Compound & Space group & Case & Functional & Remark & Shortest distance from Y to its first shell of neighbours [Å] & Longest distance from Y to its first shell of neighbours [Å] \\
\hline
monoclinic YLuSi$_{2}$O$_{7}$ & C2 & - & DFT-PBEsol & - & 2.222 & 2.334 \\
monoclinic YSc$_{7}$N$_{8}$ & P2/m & - & DFT-PBEsol & - & 2.322 & 2.329 \\
monoclinic YSc$_{2}$In$_{2}$N$_{5}$ & Cm & - & DFT-PBEsol & - & 2.331 & 2.377 \\
monoclinic LiYO$_{2}$ & P2$_{1}$/c & - & DFT-PBEsol & - & 2.195 & 2.326 \\
monoclinic YNbO$_{4}$ & P2/c & - & DFT-PBEsol & - & 2.295 & 2.428 \\
LaYAl2O6 & R32 & +3.6% uniaxial strain along [11-20], other dimensions held & DFT (r2SCAN) & doubtful: the cells may differ in a second way, such as a distortion that only some of them made, so their differences needn't come from the stated change & 2.319 & 2.344 \\
YSc2In3N6 & C2/m & - & DFT-PBEsol & - & 2.323 & 2.387 \\
monoclinic In$_{2}$YAl$_{3}$N$_{6}$ & Cm & - & DFT-PBEsol & - & 2.160 & 2.220 \\